Relaxed structures from a DFT study of interstitial O at the As core of the Frank partial of vacancy type in GaAs (F-43m)

They can include metastable forms and reference structures, such as a clean host or a free molecule. Learned potentials proposed many of the starting structures, and made any amorphous part.

The defect in the dipole's cell (As308Ga308O, charge -2), relaxed in r2SCAN:
617
Lattice="21.3215 -21.2769 -1.8854 20.0624 21.2769 1.9412 0 0 16.0337" pbc="T T T"
Ga 23.97 -14.351 0.049
As 23.985 -11.882 0.045
Ga 26.299 -11.03 0.028
As 26.294 -8.571 0.034
Ga 28.539 -7.597 0.011
As 33.072 -7.422 0.037
Ga 7.906 -6.62 0.05
As 28.507 -5.19 0.025
Ga 23.995 -4.539 0.043
As 7.951 -4.151 0.034
Ga 30.552 -3.866 0.037
Ga 3.391 -2.983 0.025
As 24.079 -2.105 0.043
Ga 29.528 -1.69 0.036
Ga 26.342 -1.221 0.024
As 3.572 -0.498 0.017
As 37.725 -0.352 0.048
As 19.132 -18.346 0.086
Ga 21.529 -17.591 0.084
As 21.607 -15.125 0.066
Ga 16.957 -14.105 0.074
As 17.008 -11.641 0.07
Ga 19.353 -10.95 0.064
Ga 12.425 -10.385 0.065
As 19.378 -8.5 0.065
As 12.427 -7.926 0.064
Ga 21.699 -7.755 0.054
Ga 14.798 -7.377 0.06
Ga 35.282 -6.245 0.054
As 21.697 -5.309 0.057
As 14.803 -4.947 0.06
Ga 17.147 -4.322 0.068
As 35.288 -3.722 0.051
Ga 10.327 -3.542 0.088
Ga 37.652 -2.847 0.056
As 17.153 -1.903 0.077
Ga 19.482 -1.174 0.06
Ga 8.83 -0.471 0.066
O 10.465 -1.646 0.183
Ga 12.277 -0.852 0.287
As 12.349 1.557 0.872
Ga 9.485 7.628 1.825
As 7.39 6.21 1.933
As 14.1 7.671 1.928
As 9.535 10.084 1.889
Ga 11.692 11.37 1.92
Ga 27.485 -14.28 2.032
As 27.484 -11.772 2.041
Ga 29.69 -10.589 2.03
As 29.76 -8.127 2.039
Ga 25.15 -7.757 2.039
Ga 31.893 -6.758 2.046
As 25.144 -5.306 2.042
Ga 27.402 -4.374 2.028
As 31.885 -4.249 2.044
As 4.511 -3.87 2.04
Ga 34.06 -2.924 2.048
As 27.715 -1.943 2.029
Ga 22.95 -1.247 2.044
As 7.261 -0.762 2.046
As 34.071 -0.3 2.038
Ga 4.904 0.272 1.988
Ga 38.983 0.451 2.044
Ga 31.875 0.992 2.029
As 22.963 1.179 2.046
Ga 25.273 1.951 2.033
As 5.04 2.79 1.988
As 32.163 3.473 2.02
Ga 34.55 4.028 2.022
As 25.292 4.356 2.023
As 18.518 4.51 2.049
Ga 27.64 4.919 2.02
Ga 20.804 5.294 2.027
As 34.66 6.513 2.011
As 27.726 7.35 2.005
As 20.843 7.735 1.995
Ga 30.106 7.856 2.007
Ga 23.158 8.476 1.997
Ga 16.342 8.587 1.966
As 30.127 10.309 1.999
As 23.198 10.92 1.982
As 16.315 11.033 1.95
Ga 25.542 11.607 1.989
Ga 18.619 11.865 1.964
As 25.594 14.054 1.98
As 18.647 14.323 1.955
Ga 20.99 15.097 1.964
As 21.068 17.557 1.957
As 22.716 -18.414 2.093
Ga 17.955 -17.495 2.087
As 25.146 -15.159 2.057
As 18.078 -15.017 2.075
Ga 20.442 -14.283 2.07
As 20.489 -11.819 2.064
As 13.547 -11.335 2.059
Ga 22.826 -11.049 2.051
Ga 15.901 -10.718 2.071
As 22.844 -8.589 2.051
As 15.916 -8.269 2.072
As 8.966 -7.593 2.061
Ga 18.26 -7.619 2.066
Ga 11.318 -7.002 2.08
As 18.272 -5.182 2.069
As 11.34 -4.544 2.125
Ga 20.584 -4.452 2.058
Ga 13.738 -4.149 2.121
Ga 6.901 -3.23 2.07
As 20.639 -2.014 2.054
Ga 16.024 -1.07 2.091
As 16.175 1.323 2.052
Ga 18.454 2.077 2.062
Ga 7.45 3.608 2.052
Ga 13.979 5.27 2.131
As 13.663 -1.765 2.154
As 11.562 4.791 2.519
As 12.709 1.471 3.417
As 10.869 6.915 3.681
Ga 12.91 8.305 3.911
As 12.9 10.737 3.926
As 15.157 14.261 3.944
As 17.519 17.602 3.947
As 20.007 20.873 3.934
Ga 26.281 -11.027 4.042
As 26.28 -8.565 4.046
Ga 28.509 -7.561 4.034
As 33.077 -7.448 4.044
As 28.489 -5.165 4.042
Ga 23.997 -4.537 4.045
Ga 30.546 -3.862 4.045
As 35.286 -3.728 4.048
Ga 3.375 -2.971 4.03
As 24.08 -2.104 4.045
Ga 29.523 -1.687 4.018
Ga 26.345 -1.223 4.04
As 3.55 -0.487 3.978
As 37.722 -0.353 4.043
Ga 1.205 0.386 3.981
As 30.533 0.502 4.039
Ga 35.372 0.517 4.031
As 26.385 1.155 4.044
Ga 21.824 2.013 4.05
Ga 15.007 2.1 4.025
As 35.631 3.045 4.027
Ga 3.801 3.631 3.978
As 28.736 4.112 4.043
As 21.899 4.447 4.038
Ga 31.126 4.473 4.037
Ga 24.207 5.185 4.043
As 31.216 6.928 4.016
Ga 33.579 7.482 4.013
As 24.268 7.613 4.002
As 17.439 7.776 3.99
Ga 26.609 8.264 3.988
Ga 19.732 8.579 4
As 26.644 10.694 3.988
As 19.752 11.028 3.975
Ga 29.018 11.234 4.002
Ga 15.141 11.783 3.953
Ga 22.078 11.786 3.983
As 22.126 14.239 3.973
Ga 24.483 14.944 3.984
Ga 17.478 15.133 3.956
Ga 19.895 18.395 3.953
As 19.124 -18.346 4.094
Ga 21.517 -17.59 4.096
As 21.598 -15.124 4.078
Ga 23.958 -14.349 4.065
Ga 16.956 -14.113 4.077
As 23.971 -11.879 4.058
As 17.008 -11.649 4.07
Ga 19.353 -10.954 4.068
Ga 12.445 -10.413 4.063
As 19.38 -8.503 4.065
As 12.46 -7.969 4.056
Ga 21.7 -7.756 4.056
Ga 14.822 -7.394 4.101
Ga 7.873 -6.67 4.074
Ga 35.281 -6.254 4.057
As 21.7 -5.31 4.057
As 14.848 -4.966 4.133
Ga 17.181 -4.325 4.088
As 7.915 -4.212 4.089
Ga 37.648 -2.849 4.059
As 17.207 -1.903 4.075
Ga 19.521 -1.17 4.062
As 19.523 1.26 4.09
As 8.58 2.569 4.053
As 15.158 4.501 4.088
Ga 17.415 5.338 4.052
Ga 10.28 -3.67 4.209
Ga 12.69 -0.798 4.215
Ga 8.283 0.041 4.171
Ga 11.036 3.107 4.236
Ga 28.604 1.823 4.799
As 10.355 -1.266 4.893
Ga 9.575 7.34 5.801
As 9.605 9.898 5.838
As 7.368 6.144 5.895
As 14.003 7.54 5.942
Ga 11.689 11.33 5.927
Ga 27.513 -14.304 6.038
As 27.495 -11.789 6.028
Ga 29.722 -10.647 5.957
As 29.775 -8.166 6.005
Ga 25.139 -7.743 6.046
Ga 31.891 -6.76 6.037
Ga 27.394 -4.359 6.047
As 31.887 -4.246 6.047
As 4.481 -3.863 6.047
As 27.723 -1.933 6.047
As 34.136 -0.329 6.047
Ga 4.687 0.316 6.029
Ga 38.974 0.45 6.047
Ga 31.937 0.872 6.038
As 22.925 1.169 6.049
Ga 25.205 1.912 6.039
As 4.971 2.805 5.998
As 32.16 3.408 6.028
Ga 7.402 3.576 6.023
Ga 34.536 4.017 6.029
As 25.336 4.339 6.028
Ga 27.668 5.053 6.025
Ga 20.795 5.286 6.046
As 34.659 6.502 6.017
As 27.712 7.448 6.012
As 20.856 7.728 6
Ga 30.11 7.871 6.016
Ga 16.255 8.521 5.983
Ga 23.167 8.473 6.005
As 30.138 10.319 6.009
As 23.191 10.912 5.991
As 16.29 10.986 5.963
Ga 25.536 11.571 6
Ga 18.599 11.844 5.975
As 25.57 14.018 5.995
As 18.637 14.308 5.963
Ga 20.982 15.092 5.972
As 21.057 17.555 5.963
As 22.701 -18.412 6.105
Ga 17.953 -17.494 6.098
As 25.153 -15.15 6.067
As 18.072 -15.014 6.087
Ga 20.435 -14.282 6.082
As 20.482 -11.816 6.075
As 13.552 -11.347 6.072
Ga 22.817 -11.045 6.063
Ga 15.91 -10.748 6.082
As 22.836 -8.583 6.064
As 15.938 -8.309 6.086
As 8.984 -7.601 6.074
Ga 18.273 -7.633 6.077
Ga 11.369 -7.112 6.082
As 25.136 -5.294 6.053
As 18.294 -5.199 6.082
As 11.416 -4.69 6.111
Ga 20.6 -4.462 6.069
Ga 13.745 -4.021 6.13
Ga 6.855 -3.187 6.08
Ga 34.076 -2.94 6.054
As 20.651 -2.028 6.064
Ga 22.955 -1.257 6.053
Ga 16.178 -1.035 6.11
As 6.94 -0.658 6.107
As 16.027 1.37 6.143
Ga 18.359 2.101 6.089
As 18.497 4.53 6.076
Ga 13.891 5.087 6.072
As 13.837 -1.579 6.211
As 12.105 3.452 6.372
Ga 28.603 1.823 7.273
As 10.37 -1.229 7.445
As 10.722 6.864 7.852
Ga 12.829 8.214 7.935
As 12.88 10.68 7.934
As 20.004 20.877 7.936
Ga 26.285 -11.012 8.026
As 26.285 -8.557 8.04
Ga 28.532 -7.59 8.017
As 33.072 -7.431 8.046
As 28.501 -5.184 8.037
Ga 30.548 -3.864 8.05
Ga 10.296 -3.659 8.033
Ga 3.355 -2.966 8.046
Ga 26.337 -1.219 8.045
As 3.471 -0.482 8.038
Ga 8.302 0.153 8.044
Ga 1.158 0.391 8.019
As 30.532 0.502 8.037
As 26.384 1.159 8.035
As 35.629 3.046 8.037
Ga 3.783 3.646 8
As 28.733 4.115 8.013
As 21.919 4.447 8.041
Ga 31.125 4.47 8.018
Ga 24.221 5.186 8.016
As 31.217 6.923 8.016
Ga 33.581 7.474 8.02
As 24.271 7.614 8.014
As 17.449 7.779 7.984
Ga 26.611 8.261 8.034
Ga 19.741 8.58 7.994
As 26.645 10.691 8.014
As 19.753 11.028 7.981
Ga 29.019 11.228 8.016
Ga 15.116 11.765 7.956
Ga 22.078 11.786 7.991
As 22.119 14.24 7.981
As 15.148 14.252 7.951
Ga 24.471 14.947 7.99
Ga 17.47 15.129 7.962
As 17.51 17.601 7.953
Ga 19.887 18.399 7.961
As 19.122 -18.346 8.106
Ga 21.514 -17.588 8.108
As 21.597 -15.122 8.086
Ga 23.959 -14.347 8.073
Ga 16.958 -14.11 8.096
As 23.976 -11.876 8.062
As 17.01 -11.647 8.094
Ga 19.354 -10.951 8.085
Ga 12.444 -10.441 8.086
As 19.379 -8.5 8.088
As 12.469 -8.004 8.089
Ga 21.699 -7.754 8.073
Ga 14.825 -7.406 8.081
Ga 7.875 -6.651 8.07
Ga 35.28 -6.25 8.067
As 21.699 -5.307 8.079
As 14.86 -4.98 8.091
Ga 23.995 -4.536 8.063
Ga 17.194 -4.332 8.089
As 7.922 -4.186 8.069
As 35.286 -3.725 8.066
Ga 37.649 -2.847 8.071
As 24.072 -2.102 8.066
As 17.26 -1.914 8.107
Ga 29.524 -1.688 8.05
Ga 19.559 -1.176 8.087
As 37.73 -0.351 8.065
Ga 35.377 0.517 8.06
As 19.553 1.256 8.059
Ga 21.846 2.014 8.058
As 8.591 2.796 8.054
As 15.098 4.524 8.118
Ga 17.373 5.345 8.084
Ga 12.681 -0.618 8.204
Ga 14.915 2.116 8.25
Ga 10.741 4.326 8.181
As 12.575 1.729 8.956
Ga 9.484 7.582 9.801
As 7.373 6.199 9.94
As 14.096 7.671 9.938
As 9.543 10.048 9.889
Ga 11.689 11.357 9.923
Ga 27.463 -14.227 10.007
As 27.472 -11.736 10.034
Ga 29.689 -10.58 10.014
As 29.759 -8.121 10.04
Ga 27.401 -4.373 10.045
As 4.503 -3.852 10.043
As 27.712 -1.942 10.049
Ga 4.781 0.298 10.013
Ga 31.877 0.992 10.047
As 4.974 2.805 10.006
As 32.163 3.471 10.039
Ga 34.551 4.028 10.042
As 25.291 4.354 10.044
Ga 27.639 4.914 10.039
Ga 20.821 5.3 10.042
As 34.661 6.511 10.034
As 27.725 7.344 10.022
As 20.849 7.74 10.009
Ga 30.106 7.844 10.023
Ga 23.161 8.474 10.013
Ga 16.34 8.589 9.981
As 30.134 10.292 10.015
As 23.192 10.916 9.999
As 16.313 11.033 9.966
Ga 25.533 11.594 10.006
Ga 18.617 11.866 9.981
As 25.571 14.037 9.997
As 18.642 14.322 9.971
Ga 20.982 15.099 9.982
As 21.046 17.558 9.972
As 22.709 -18.414 10.116
Ga 17.956 -17.495 10.112
As 25.143 -15.156 10.077
As 18.077 -15.017 10.1
Ga 20.442 -14.283 10.094
As 20.49 -11.818 10.087
As 13.55 -11.341 10.1
Ga 22.826 -11.047 10.072
Ga 15.903 -10.721 10.097
As 22.843 -8.586 10.073
As 15.922 -8.274 10.106
Ga 25.149 -7.756 10.056
As 8.978 -7.608 10.062
Ga 18.264 -7.62 10.094
Ga 11.342 -7.035 10.059
Ga 31.894 -6.756 10.052
As 25.143 -5.305 10.062
As 18.281 -5.183 10.107
As 11.359 -4.601 10.064
Ga 20.592 -4.452 10.088
As 31.886 -4.247 10.056
Ga 13.736 -4.119 10.086
Ga 6.885 -3.149 10.055
Ga 34.061 -2.923 10.063
As 20.645 -2.014 10.109
As 13.778 -1.726 10.117
Ga 22.955 -1.249 10.081
Ga 16.112 -1.082 10.103
As 7.074 -0.636 10.083
As 34.076 -0.299 10.056
Ga 38.98 0.45 10.073
As 22.967 1.177 10.068
As 16.239 1.32 10.117
Ga 25.275 1.949 10.053
Ga 18.498 2.094 10.082
Ga 7.399 3.591 10.057
As 18.538 4.525 10.06
Ga 13.983 5.274 10.142
As 11.568 4.744 10.563
As 10.305 -1.256 11.301
As 12.744 1.504 11.465
As 10.865 6.908 11.681
Ga 12.905 8.311 11.916
As 12.896 10.743 11.935
Ga 28.514 -7.564 12.044
As 7.905 -4.233 12.038
Ga 10.239 -3.553 12.026
Ga 3.376 -2.969 12.045
Ga 29.525 -1.688 12.033
Ga 1.22 0.385 12.035
Ga 3.79 3.625 12.005
As 31.217 6.926 12.036
Ga 33.581 7.478 12.042
As 24.266 7.609 12.02
As 17.449 7.789 12.003
Ga 26.607 8.259 12.004
Ga 19.74 8.586 12.013
As 26.642 10.687 12.002
As 19.755 11.035 11.992
Ga 29.018 11.224 12.01
Ga 15.14 11.785 11.968
Ga 22.079 11.791 12
As 22.124 14.245 11.988
As 15.156 14.263 11.96
Ga 24.478 14.958 11.999
Ga 17.476 15.135 11.973
As 17.513 17.604 11.965
Ga 19.886 18.4 11.975
As 20.001 20.876 11.977
As 19.132 -18.346 12.118
Ga 21.528 -17.592 12.121
As 21.604 -15.125 12.1
Ga 23.966 -14.35 12.084
Ga 16.955 -14.111 12.101
As 23.976 -11.88 12.078
As 17.008 -11.647 12.097
Ga 19.354 -10.953 12.091
Ga 26.285 -11.025 12.057
Ga 12.435 -10.383 12.094
As 26.284 -8.565 12.064
As 19.38 -8.502 12.093
As 12.439 -7.932 12.09
Ga 21.702 -7.756 12.08
Ga 14.802 -7.366 12.114
As 33.076 -7.435 12.056
Ga 7.867 -6.674 12.056
Ga 35.283 -6.248 12.073
As 21.701 -5.31 12.087
As 28.493 -5.167 12.057
As 14.815 -4.934 12.132
Ga 24 -4.541 12.071
Ga 17.157 -4.316 12.11
Ga 30.549 -3.863 12.06
As 35.287 -3.723 12.066
Ga 37.651 -2.846 12.08
As 24.082 -2.108 12.079
Ga 19.487 -1.169 12.112
Ga 26.346 -1.226 12.066
Ga 12.544 -0.833 12.067
As 3.563 -0.486 12.052
As 37.725 -0.35 12.072
As 30.533 0.502 12.056
Ga 35.373 0.518 12.054
As 26.385 1.153 12.066
As 19.527 1.261 12.119
Ga 21.828 2.011 12.073
Ga 15.023 2.135 12.055
As 8.565 2.575 12.061
As 35.631 3.047 12.05
As 28.735 4.111 12.062
As 21.895 4.445 12.061
As 15.177 4.533 12.097
Ga 31.126 4.472 12.056
Ga 24.203 5.182 12.064
Ga 17.432 5.353 12.059
As 17.162 -1.897 12.152
Ga 8.403 0.025 12.177
Ga 11.015 3.101 12.313
Ga 28.604 1.823 12.819
Ga 9.565 7.399 13.775
As 9.596 9.94 13.837
Ga 7.391 3.718 13.931
As 7.346 6.251 13.865
Ga 11.69 11.348 13.935
Ga 29.724 -10.636 13.976
As 29.776 -8.158 14.023
Ga 6.841 -3.26 14.018
As 5.022 2.781 13.999
As 32.16 3.409 14.048
As 25.333 4.338 14.048
Ga 27.666 5.054 14.044
As 34.658 6.504 14.045
As 27.711 7.449 14.03
As 14.034 7.619 13.952
As 20.847 7.721 14.018
Ga 30.109 7.876 14.033
Ga 23.159 8.466 14.021
Ga 16.285 8.555 14
As 30.135 10.324 14.025
As 23.185 10.905 14.006
As 16.303 11.012 13.98
Ga 25.53 11.566 14.01
Ga 18.608 11.857 13.993
As 25.564 14.01 14
As 18.641 14.317 13.981
Ga 20.984 15.097 13.99
As 21.058 17.558 13.978
As 22.739 -18.415 14.125
Ga 17.955 -17.494 14.117
As 25.171 -15.164 14.081
As 18.075 -15.014 14.106
Ga 20.439 -14.282 14.1
Ga 27.52 -14.289 14.052
As 20.488 -11.817 14.095
As 27.5 -11.781 14.052
As 13.541 -11.324 14.098
Ga 22.824 -11.046 14.082
Ga 15.9 -10.729 14.099
As 22.843 -8.585 14.083
As 15.919 -8.287 14.102
Ga 25.148 -7.753 14.07
As 8.97 -7.584 14.076
Ga 18.26 -7.625 14.097
Ga 11.323 -6.98 14.088
Ga 31.894 -6.757 14.056
As 25.145 -5.302 14.075
As 18.271 -5.192 14.105
As 11.318 -4.524 14.07
Ga 20.582 -4.461 14.09
Ga 27.401 -4.366 14.066
As 31.888 -4.245 14.064
Ga 13.672 -3.984 14.113
As 4.47 -3.905 14.051
Ga 34.077 -2.939 14.072
As 20.63 -2.027 14.099
As 27.732 -1.939 14.066
Ga 22.94 -1.258 14.08
Ga 15.966 -1.032 14.143
As 7.148 -0.829 14.142
As 34.134 -0.329 14.066
Ga 4.879 0.248 14.063
Ga 38.985 0.451 14.079
Ga 31.935 0.872 14.057
As 22.922 1.168 14.073
Ga 25.203 1.911 14.06
Ga 18.331 2.092 14.106
Ga 34.536 4.019 14.052
As 18.473 4.522 14.096
Ga 13.929 5.194 14.069
Ga 20.776 5.277 14.066
As 13.555 -1.546 14.214
As 15.989 1.37 14.161
As 12.146 3.624 14.379
As 9.943 1.401 15.171
Ga 28.604 1.824 15.292
As 10.726 7.074 15.858
Ga 1.225 0.386 16.039
As 8.704 3.291 15.973
Ga 3.834 3.623 15.997
As 28.734 4.118 16.031
Ga 31.125 4.475 16.035
Ga 24.211 5.185 16.034
As 31.215 6.93 16.035
Ga 33.576 7.49 16.042
As 24.267 7.614 16.031
As 17.431 7.748 16.004
Ga 12.881 8.292 15.954
Ga 19.723 8.559 16.012
As 12.889 10.734 15.954
As 26.644 10.697 16.028
As 19.743 11.011 15.999
Ga 29.018 11.243 16.028
Ga 15.131 11.789 15.976
Ga 22.066 11.77 16.008
As 22.109 14.22 15.997
As 15.154 14.269 15.97
Ga 24.461 14.92 16.002
Ga 17.478 15.138 15.981
As 17.52 17.607 15.973
Ga 19.9 18.4 15.982
As 20.02 20.877 15.977
As 30.531 0.502 16.055
Ga 35.373 0.516 16.078
As 26.385 1.158 16.053
As 19.528 1.255 16.076
Ga 21.828 2.009 16.076
As 35.632 3.045 16.055
As 21.906 4.443 16.059
As 15.039 4.47 16.135
Ga 10.791 4.657 16.114
Ga 17.325 5.3 16.112
Ga 26.608 8.266 16.051
Ga 14.743 2.039 16.214
